transition-state theory on optB88-vdW//r2SCAN+rVV10 gives the reaction [C4H9O3P]H* + RuCp2 → [C4H9O3P]Ru(C5H5)* + CpH (RuCp2 = bis(cyclopentadienyl)ruthenium) at a full inhibitor layer of butylphosphonic acid (bound by BuPO3H2 + OH* → PC4H10O3* + H2O; 3.4 per nm²), less one molecule per cell, on amorphous SiO2 with 4.1 OH per nm² (1.45 nm² cell, gas at 10 Pa) (remark: not checked against measurements; one patch of a glass that a learned potential made; the slab has a lower form; with estimated vibrations) an Ea(from adsorbed state, 250 °C) in the Arrhenius rate law of 1.96 eV, a log10 of the forward rate constant from the adsorbed state (s⁻¹) at 250 °C of -7.3, a log10(k_−1/s⁻¹) for the reverse step at 250 °C of 1.2, an Arrhenius activation energy for desorption of the gaseous product at 250 °C of 1.73 eV, a decadic logarithm of the rate constant for release of the gaseous product from the surface in s⁻¹ at 250 °C of 1.3 and a log10 of the probability of reaction per gas-surface collision at 250 °C of -12.7.
rev-vdW-DF2//r2SCAN+rVV10 predicts that the reaction [C6H5S]* + Ru(tmm)(CO)3 → [C6H5S]Ru(tmm)(CO)2* + CO (Ru(tmm)(CO)3 = tricarbonyl(trimethylenemethane)ruthenium) at a full inhibitor layer of benzenethiol (bound by PhSH → C6H5S* + ½ H2; 5.4 per nm²) on clean Cu(111) (1.48 nm² cell) (remark: not checked against measurements; from a constrained structure, not a true saddle) has a transition-state energy relative to the separated reactants of 9.38 eV and a transition-state energy relative to the adsorbed state of 9.74 eV.
RPBE on rescaled r2SCAN geometries gives O trapped at a vacancy in Hf (space group P63/mmc) (O next to 5 Hf, including the vacancy's formation, O taken from O2 gas) (remark: not checked against measurements; a site further from the vacancy may bind it more) a solution energy E_sol excluding zero-point energy of -2.87 eV and a dissolution energy with r2SCAN zero-point correction of -2.84 eV.
CCSD(T)//PBE0-D3(BJ) gives the gas-phase reaction Ta(nPr)Cl4 → TaHCl4 + propene (remark: not checked against measurements; the saddle lies below the separated products) a one-step activation enthalpy at 298 K of 89.8 kJ mol⁻¹.
LAK + Boltzmann transport with a constant mean free path predicts that monoclinic molybdenum phosphide MoP₄ (space group C2/c) (r2SCAN structure, axes a < c < b) (remark: not checked against measurements; its Fermi surface is small, so slight doping could change this greatly) has a transverse Lorentz-force magnetoresistance Δρ/ρ (mean over three axes, B × MFP = 100 T nm) of 5.3 %, a transverse Lorentz-force magnetoresistance Δρ/ρ (mean over three axes, B × MFP = 1000 T nm) of 260 %, an orbital Δρ/ρ (B ∥ I, three-axis average, Bℓ = 100 T nm) of 1.1 % and an orbital Δρ/ρ (B ∥ I, three-axis average, Bℓ = 1000 T nm) of 9.4 %.
HSE06 on r2SCAN+rVV10 geometries gives a free-standing (110) film of 3 cation layers cut from zinc blende (F-43m) AlN (indexed on a 4.4 × 4.4 × 4.4 Å cell, bare) (remark: not checked against measurements; the k-mesh can miss a band edge) an ionisation potential averaged over the two faces of 5.84 eV, an electron affinity χ (two-surface average) of 3.04 eV and a calculated energy band gap (counting any surface states) of 2.8 eV.
rev-vdW-DF2 on r2SCAN+rVV10 geometries predicts that Au adatom on a free-standing graphene sheet with a C monovacancy edged by 3 N dopants, one on each rim site (remark: the same calculation in r2SCAN+rVV10 missed its lab check) has a binding energy at the most stable site, relative to the free atom (positive = bound) of 1.46 eV, a transition-state energy relative to the isolated atom, for passage through the sheet of 1.94 eV, an energy change from an adatom on the pristine sheet to the most stable site of -1.09 eV and a ΔETS for passing through the sheet (ref. adatom on pristine sheet) of 2.31 eV.
HSE06 predicts that interstitial Pd in B-Ta2O5 (space group C2/c) has a distance between Pd and its nearest neighbor O in the +4 charge state of 1.92 Å, a distance between Pd and its nearest neighbor O in the +3 charge state of 1.96 Å, a distance between Pd and its nearest neighbor O in the +2 charge state of 2.10 Å, a distance between Pd and its nearest neighbor O in the +1 charge state of 2.04 Å and a distance between Pd and its nearest neighbor O in the 0 charge state of 1.98 Å.
HSE06 + Boltzmann transport with a constant mean free path predicts that Sr4In2N (space group I41/amd) (r2SCAN structure) (remark: the same calculation in r2SCAN missed its lab check; so anisotropic that a polycrystal's value can lie far from the mean) has an apparent carrier conc. n_Hall at 295 K (from magnitude of avg. RH) of 0.357 ×10²² cm⁻³ and a Hall mobility μH at 295 K per nanometer of mean free path of 4.16 cm²/Vs.
PBEsol on HSE06 geometries gives interstitial Ti in monoclinic HfO2 (space group P21/c) (charge +1, spin 1/2, about Ci symmetry, nucleus: Hf with 7 O at 2.03 to 2.25 Å, 4.95 Å from the atom with the most spin, mean of 2 alike) a site spin magnetisation (Voronoi-cell integration) of 0.003 electrons.
r2SCAN+rVV10 predicts that a 4-atom tungsten cluster supported on bare β-Mo₂N(001) (unreacted with the surface) (remark: this method missed its lab check; rests on an intact structure that is metastable against reacting with the surface; the slab's magnetism may be an artefact) has an energy of the heaped or upright form less the flat-lying form of 1.59 eV.
r2SCAN with semicore states predicts that an O atom (bonded to 1 In, 1 Ga and 2 Zn at 1.84 to 2.21 Å) in amorphous oxide with a metal composition of In:Ga:Zn = 5:1:6 (defect-free, quenched sample 2) (remark: such values missed their lab check; a learned potential made the glass) has a ¹⁷O NMR quadrupolar coupling parameter C_Q of -2.89 MHz.
PBEsol on r2SCAN geometries gives an extra La atom in organosilicate glass (SiCOH) with one methyl group to three Si (mean over cells' lowest sites) (remark: not checked against measurements; the glass is a bond-switching model) a (+2/+1) charge transition level above the VBM of 1.37 eV and a (+1/0) charge transition level above the VBM of 4.62 eV.
r2SCAN gives TaN (space group P-6m2) (WC-type structure, in uniaxial strain normal to (0001), lateral lattice held) a ΔV/V0 at 1.2% tensile strain of 1.2 %, a ΔV/V0 at 3% tensile strain of 3.0 %, a ΔV/V0 at 6% tensile strain of 6.0 %, a ΔV/V0 at 9% tensile strain of 9.0 % and a ΔV/V0 at 12% tensile strain of 12.0 %.
r2SCAN + Boltzmann transport with a constant mean free path predicts that rhombohedral La₂Ir₇ intermetallic (space group R3̄m) (r2SCAN structure) (remark: not checked against measurements) has a transverse Lorentz-force magnetoresistance Δρ/ρ (mean over three axes, B × MFP = 100 T nm) of 5.2 %, a transverse Lorentz-force magnetoresistance Δρ/ρ (mean over three axes, B × MFP = 1000 T nm) of 98 %, an orbital Δρ/ρ (B ∥ I, three-axis average, Bℓ = 100 T nm) of 2.5 % and an orbital Δρ/ρ (B ∥ I, three-axis average, Bℓ = 1000 T nm) of 31 %.
detailed balance with unit sticking on r2SCAN+rVV10//rev-vdW-DF2 predicts that N2 adsorbed on Pt(111) (remark: the same calculation in rev-vdW-DF2 missed its lab check on binding energies) has a base-10 logarithm of the desorption rate constant in s⁻¹ at 200 °C of 10.9, a base-10 logarithm of the desorption rate constant in s⁻¹ at 300 °C of 11.6 and a base-10 logarithm of the desorption rate constant in s⁻¹ at 400 °C of 12.1.
r2SCAN+rVV10 gives Ta(NMe2)5 adsorbed on amorphous InGaZnO4 with 6.9 OH per nm² (coverage 0.86 per nm², intact) (remark: not checked against measurements; one small patch, and a learned potential made the glass; the surface is metastable, as it has a lower form; at best metastable, as a reacted form is lower in r2SCAN+rVV10) a binding energy to the surface (negative if bound) of -1.90 eV.
ωB97X-D3(BJ) gives the transition state for the gas-phase ligand-exchange reaction IrF₆ + Zn(C₂H₅)₂ → Ir(C₂H₅)F₅ + Zn(C₂H₅)F (quartet path, step 2 of 2) a Zn-F bond distance (bond that forms during the reaction) of 1.88 Å and a Zn–F Mayer BO (bond made in the reaction) of 0.46.
HSE06 (partly with r2SCAN force constants) + T-matrix and Boltzmann transport predicts that Zr on the Ga site (ZrGa) in cubic AsGa (charge +1, no free-carrier scattering, 1e20 defects/cm³) (remark: the same calculation in r2SCAN missed its lab check on dopants that give free carriers; from a small supercell, whose images affect the defect strongly) has a κL (300 K, defect mass perturbation only) of 44.0 W/(m·K).
PBEsol + Landauer transport gives Ru at the Σ5 (210)[001] symmetric tilt grain boundary in fcc Ir (substituting for Ir, 1.21 solute atoms per nm²) (remark: the same calculation in r2SCAN missed its lab check on pure metals' clean boundaries; the solute hardly binds there; the solute's site lies off the boundary plane; may not be converged) a segregation-induced change in GB specific resistance of 0.025 fΩ m², a specific resistance of 0.473 fΩ m², an average probability of electron reflection of 49.4 % and a ballistic Landauer conductance per unit area of 1.045 ×10¹⁵ S/m².
ωB97M-V//ωB97X-D3(BJ) predicts that gaseous SiF2(NH2) (name: amidodifluorosilicon) has a proportion of Si 3s character in the vertically ionised molecular orbital of 33 %, a proportion of Si 3p character in the vertically ionised molecular orbital of 28 %, a proportion of N 2p character in the vertically ionised molecular orbital of 18 %, a proportion of F 2p character in the vertically ionised molecular orbital of 12 %, a share of the vertical-ionization hole orbital not accounted for by the isolated atoms' occupied shells of 6 % and an RMS radius of the vertically ionized orbital of 1.6 Å.
rev-vdW-DF2 on r2SCAN+rVV10 geometries predicts that the reaction Si-O + HF → Si-F + H-O of one molecule with one Si-O bond in amorphous SiO_x (x = 1.5) in a supercell of composition Si₄₄O₆₆ (at one 1.64 Å bond picked as typical, with the attacked Si bonded to 4 O, and the leaving O to 2 Si at an angle of 124° to the bond) (remark: the same calculation in r2SCAN+rVV10 missed its lab check on reaction energies; the glass is a bond-switching model) has a ΔrE relative to the infinitely separated molecule and glass, negative if exoergic of 0.40 eV.
r2SCAN on r2SCAN+rVV10 geometries predicts that one He atom in amorphous SiOCN with 11% H (modelled as Si40O40N18C10H14) (at one cell's lowest site, centred 2.85 Å from the nearest atom of the undisturbed glass, closest contact He to H 2.84 Å) (remark: not checked against measurements; the glass is a bond-switching model) has a solution energy E_sol (gas-phase reference, negative = bound) of -0.01 eV.
G₀W₀@r2SCAN + r2SCAN relaxation energies predicts that Ge on the Ta site (GeTa) in anosovite-type N₅Ta₃ (on the 8f site with 6 N neighbours at a mean 2.09 Å) (remark: not converged with the cell's size; not checked against measurements) has a (+3/+2) charge transition level above the VBM of 0.68 eV.
PBE0-D3(BJ)//ωB97X-D3(BJ) gives the dissociative attachment process e + ZnH(SiH₃) → H⁻ + Zn(SiH₃) in the gas phase (remark: not checked against measurements) a thermochemical reaction threshold ΔE(0 K) of 2.49 eV.
PBEsol predicts that tetragonal (P42/nmc) HfO2 with Gd on 12.5% of the cation sites and Nb on 12.5% of the cation sites (stress-free, one quasi-random Hf24Gd4Nb4O64 cell) (remark: the same calculation in r2SCAN+rVV10 missed its lab check) has an energy relative to the polar orthorhombic Pca2_1 phase of 0.3 meV per formula unit.
r2SCAN ΔSCF on r2SCAN+rVV10 geometries predicts that an Al atom (bonded to 3 N, and to O of the surface) of intact adsorbed Al(NMe2)3 on amorphous Al2O3 with 7.2 OH per nm² (coverage 0.90 per nm²) (remark: its lab check passed, but had no case like this; one small patch, and a learned potential made the glass; the surface is metastable, as it has a lower form; its calibration, in a metal, may not carry over; at best metastable, as a reacted form is lower; a bond of the surface opens) has an Al 2p3/2 core-electron binding energy (CEBE) from the adsorbate-free substrate's vacuum level on a scale anchored to one measured line of 78.87 eV.
ωB97M-V//ωB97X-D3(BJ) gives the gas-phase dissociation BMeBr⁺ → BMe⁺ + Br (remark: not checked against measurements) a dissociation energy at 0 K of 5.42 eV.
r2SCAN+rVV10 on r2SCAN geometries predicts that Ge interstitial in carbon-doped oxide (SiCOH) with CH3:Si = 2:3 (Fermi level at mid-gap) (remark: not checked against measurements; the glass is a bond-switching model; no lower charge was tried) has a minimum-energy charge state q of 0.00 e.
optB88-vdW//rev-vdW-DF2 gives the reaction MoO2F2* + Si(CH3)3* → MoO2F* + SiF(CH3)3* on Mo(110) (remark: the same calculation in rev-vdW-DF2 missed its lab check; a lower minimum lies just before the saddle; only an estimate, as no saddle converged; further bonds break past the saddle) an activation energy relative to the separately adsorbed reactants of 1.51 eV.
r2SCAN+rVV10 predicts that polar orthorhombic (Pca21) ZrO₂ with Si on 6.25% of the cation sites (clamped to the polar phase's (001) plane at -1% biaxial strain, in its own lowest orientation, one quasi-random Zr30Si2O64 cell) has a mean Bader net atomic charge on silicon of 3.31 e, a mean Bader net atomic charge on zirconium of 2.69 e and a mean Bader net atomic charge on oxygen of -1.36 e.
PBEsol ΔSCF on r2SCAN+rVV10 geometries predicts that a surface Zr atom (bonded to H and 6 O; 1.3 Å below the adsorbate-free surface's top heavy atom) beside reacted SiHMe3 (split into C3H9Si (on O) and H (on Zr)) on bare monoclinic ZrO2(-111) (coverage 0.75 per nm²) (remark: its lab check passed, but had no case like this; other products may be lower; less sure for a transition metal in a compound) has a binding energy offset of the zirconium 3d5/2 photoemission peak from the substrate's own peak of -0.29 eV.